Compound; Space group; Theory; Result
SrCuSeF; P4/nmm, No. 129; r²SCAN; "rms displacement at 298 K (Sr, c) 0.099 Å; rms displacement at 298 K (Sr, perpendicular to c) 0.090 Å; rms displacement at 298 K (Cu, c) 0.133 Å; rms displacement at 298 K (Cu, perpendicular to c) 0.175 Å; rms displacement at 298 K (Se, c) 0.112 Å; rms displacement at 298 K (Se, perpendicular to c) 0.100 Å"
LiGaCl3; Pnma, No. 62; r²SCAN; "rms displacement at 298 K (Cl, a) 0.161 Å; rms displacement at 298 K (Cl, b) 0.154 Å; rms displacement at 298 K (Cl, c) 0.148 Å"
Pt2Sn3; P6_3/mmc, No. 194; r²SCAN; "rms displacement at 298 K (Pt, c) 0.078 Å; rms displacement at 298 K (Pt, perpendicular to c) 0.097 Å; rms displacement at 298 K (Sn, c) 0.087 Å; rms displacement at 298 K (Sn, perpendicular to c) 0.088 Å"
Cu2MnSiSe4; Pmn21; r²SCAN; "rms displacement at 298 K (Si, a) 0.095 Å; rms displacement at 298 K (Si, b) 0.095 Å; rms displacement at 298 K (Si, c) 0.093 Å; rms displacement at 298 K (Se, a) 0.104 Å; rms displacement at 298 K (Se, b) 0.104 Å; rms displacement at 298 K (Se, c) 0.100 Å"
Sr4GaTaO8; Cmmm; r²SCAN; "rms displacement at 298 K (Sr, a) 0.090 Å; rms displacement at 298 K (Sr, b) 0.067 Å; rms displacement at 298 K (Sr, c) 0.090 Å; rms displacement at 298 K (Ga, a) 0.057 Å; rms displacement at 298 K (Ga, b) 0.068 Å; rms displacement at 298 K (Ga, c) 0.057 Å"
K2Na4Be2O5; P4_2/mnm, No. 136; r²SCAN; "rms displacement at 298 K (K, c) 0.150 Å; rms displacement at 298 K (K, perpendicular to c) 0.109 Å; rms displacement at 298 K (Na, c) 0.106 Å; rms displacement at 298 K (Na, perpendicular to c) 0.112 Å; rms displacement at 298 K (Be, c) 0.092 Å; rms displacement at 298 K (Be, perpendicular to c) 0.088 Å"
Cs2CuMnCl6; P4/nmm, No. 129; r²SCAN+U+rVV10; "rms displacement at 298 K (Cl, c) 0.139 Å; rms displacement at 298 K (Cl, perpendicular to c) 0.125 Å"
BaMgSe2; Pnma; r²SCAN+rVV10; "rms displacement at 298 K (Ba, a) 0.107 Å; rms displacement at 298 K (Ba, b) 0.094 Å; rms displacement at 298 K (Ba, c) 0.109 Å; rms displacement at 298 K (Mg, a) 0.135 Å; rms displacement at 298 K (Mg, b) 0.106 Å; rms displacement at 298 K (Mg, c) 0.124 Å"
Y2Cu(SO4)2(TeO3)2; P-1; r²SCAN; "rms displacement at 298 K (O, a) 0.105 Å; rms displacement at 298 K (O, b) 0.105 Å; rms displacement at 298 K (O, c) 0.105 Å"
YBi2InO6; P2_1/c, No. 14; r²SCAN; "rms displacement at 298 K (In, a) 0.067 Å; rms displacement at 298 K (In, b) 0.067 Å; rms displacement at 298 K (In, c) 0.066 Å; rms displacement at 298 K (O, a) 0.090 Å; rms displacement at 298 K (O, b) 0.094 Å; rms displacement at 298 K (O, c) 0.098 Å"
La3CoGaS7; P6_3, No. 173; r²SCAN; "rms displacement at 298 K (S, c) 0.100 Å; rms displacement at 298 K (S, perpendicular to c) 0.096 Å"
BaTb2O4; Pnma, No. 62; r²SCAN; "rms displacement at 298 K (O, a) 0.085 Å; rms displacement at 298 K (O, b) 0.076 Å; rms displacement at 298 K (O, c) 0.084 Å"
Gd5Lu3O12; I2_12_12_1, No. 24; r²SCAN; "rms displacement at 298 K (O, a) 0.076 Å; rms displacement at 298 K (O, b) 0.076 Å; rms displacement at 298 K (O, c) 0.076 Å"
ZnBeSe2; Pmn21; r²SCAN; "rms displacement at 298 K (Zn, a) 0.104 Å; rms displacement at 298 K (Zn, b) 0.100 Å; rms displacement at 298 K (Zn, c) 0.103 Å; rms displacement at 298 K (Be, a) 0.100 Å; rms displacement at 298 K (Be, b) 0.097 Å; rms displacement at 298 K (Be, c) 0.098 Å"
Sr2AgCuO4; P4/mmm, No. 123; r²SCAN; "rms displacement at 298 K (Ag, c) 0.120 Å; rms displacement at 298 K (Ag, perpendicular to c) 0.063 Å; rms displacement at 298 K (Sr, c) 0.076 Å; rms displacement at 298 K (Sr, perpendicular to c) 0.080 Å; rms displacement at 298 K (Cu, c) 0.084 Å; rms displacement at 298 K (Cu, perpendicular to c) 0.062 Å"
MnSbSe4; C2/m, No. 12; r²SCAN+rVV10; "rms displacement at 298 K (Mn, a) 0.110 Å; rms displacement at 298 K (Mn, b) 0.088 Å; rms displacement at 298 K (Mn, c) 0.084 Å; rms displacement at 298 K (Sb, a) 0.132 Å; rms displacement at 298 K (Sb, b) 0.086 Å; rms displacement at 298 K (Sb, c) 0.090 Å"
BaMgTe2O7; Ama2, No. 40; r²SCAN; "rms displacement at 298 K (Te, a) 0.064 Å; rms displacement at 298 K (Te, b) 0.073 Å; rms displacement at 298 K (Te, c) 0.066 Å; rms displacement at 298 K (O, a) 0.090 Å; rms displacement at 298 K (O, b) 0.101 Å; rms displacement at 298 K (O, c) 0.082 Å"
EuMg2Bi2; P-3m1, No. 164; r²SCAN+rVV10; "rms displacement at 298 K (Eu, c) 0.109 Å; rms displacement at 298 K (Eu, perpendicular to c) 0.113 Å; rms displacement at 298 K (Mg, c) 0.118 Å; rms displacement at 298 K (Mg, perpendicular to c) 0.117 Å; rms displacement at 298 K (Bi, c) 0.104 Å; rms displacement at 298 K (Bi, perpendicular to c) 0.103 Å"
KMgBi; P4/nmm, No. 129; r²SCAN+rVV10; "rms displacement at 298 K (K, c) 0.152 Å; rms displacement at 298 K (K, perpendicular to c) 0.151 Å; rms displacement at 298 K (Mg, c) 0.135 Å; rms displacement at 298 K (Mg, perpendicular to c) 0.118 Å; rms displacement at 298 K (Bi, c) 0.123 Å; rms displacement at 298 K (Bi, perpendicular to c) 0.111 Å"
protoenstatite (MgSiO3); -; r²SCAN; "rms displacement at 298 K (O, a) 0.077 Å; rms displacement at 298 K (O, b) 0.088 Å; rms displacement at 298 K (O, c) 0.077 Å"
Nd2SiO4Se; Pbcm, No. 57; r²SCAN; "rms displacement at 298 K (O, a) 0.076 Å; rms displacement at 298 K (O, b) 0.079 Å; rms displacement at 298 K (O, c) 0.078 Å; rms displacement at 298 K (Se, a) 0.089 Å; rms displacement at 298 K (Se, b) 0.105 Å; rms displacement at 298 K (Se, c) 0.089 Å"
CaLaAsSe; R3m, No. 160; r²SCAN+rVV10; "rms displacement at 298 K (Se, c) 0.090 Å; rms displacement at 298 K (Se, perpendicular to c) 0.092 Å"
K2Te3; Pnma, No. 62; r²SCAN+rVV10; "rms displacement at 298 K (K, a) 0.193 Å; rms displacement at 298 K (K, b) 0.150 Å; rms displacement at 298 K (K, c) 0.187 Å; rms displacement at 298 K (Te, a) 0.138 Å; rms displacement at 298 K (Te, b) 0.150 Å; rms displacement at 298 K (Te, c) 0.162 Å"
EuPtGe3; I4mm; r²SCAN; "rms displacement at 298 K (Eu, c) 0.096 Å; rms displacement at 298 K (Eu, perpendicular to c) 0.102 Å; rms displacement at 298 K (Pt, c) 0.078 Å; rms displacement at 298 K (Pt, perpendicular to c) 0.081 Å; rms displacement at 298 K (Ge, c) 0.087 Å; rms displacement at 298 K (Ge, perpendicular to c) 0.094 Å"
Mg2VN3; Cmc2_1, No. 36; r²SCAN; "rms displacement at 298 K (N, a) 0.074 Å; rms displacement at 298 K (N, b) 0.072 Å; rms displacement at 298 K (N, c) 0.087 Å"
Cs2TiGe3O9; P6_3/m, No. 176; r²SCAN; "rms displacement at 298 K (O, c) 0.118 Å; rms displacement at 298 K (O, perpendicular to c) 0.105 Å"
LaRhIn; P-62m; r²SCAN; "rms displacement at 298 K (La, c) 0.102 Å; rms displacement at 298 K (La, perpendicular to c) 0.106 Å; rms displacement at 298 K (Rh, c) 0.118 Å; rms displacement at 298 K (Rh, perpendicular to c) 0.121 Å; rms displacement at 298 K (In, c) 0.103 Å; rms displacement at 298 K (In, perpendicular to c) 0.102 Å"
SrMnO(BO3); Pnma, No. 62; r²SCAN+U; "rms displacement at 298 K (Sr, a) 0.078 Å; rms displacement at 298 K (Sr, b) 0.097 Å; rms displacement at 298 K (Sr, c) 0.071 Å; rms displacement at 298 K (Mn, a) 0.083 Å; rms displacement at 298 K (Mn, b) 0.066 Å; rms displacement at 298 K (Mn, c) 0.067 Å"
Bi2Se3; P-3m1; r²SCAN+rVV10; "rms displacement at 298 K (Bi, c) 0.129 Å; rms displacement at 298 K (Bi, perpendicular to c) 0.102 Å; rms displacement at 298 K (Se, c) 0.114 Å; rms displacement at 298 K (Se, perpendicular to c) 0.101 Å"
L11 PtCu; R-3m; r²SCAN; "rms displacement at 298 K (Pt, c) 0.073 Å; rms displacement at 298 K (Pt, perpendicular to c) 0.059 Å; rms displacement at 298 K (Cu, c) 0.069 Å; rms displacement at 298 K (Cu, perpendicular to c) 0.094 Å"
IrGeP; Pmn21; r²SCAN; "rms displacement at 298 K (Ir, a) 0.049 Å; rms displacement at 298 K (Ir, b) 0.051 Å; rms displacement at 298 K (Ir, c) 0.050 Å; rms displacement at 298 K (Ge, a) 0.069 Å; rms displacement at 298 K (Ge, b) 0.057 Å; rms displacement at 298 K (Ge, c) 0.059 Å"
LiFeGe2O6; C2/c, No. 15; r²SCAN+U; "rms displacement at 298 K (Li, a) 0.153 Å; rms displacement at 298 K (Li, b) 0.133 Å; rms displacement at 298 K (Li, c) 0.121 Å; rms displacement at 298 K (Fe, a) 0.072 Å; rms displacement at 298 K (Fe, b) 0.072 Å; rms displacement at 298 K (Fe, c) 0.071 Å"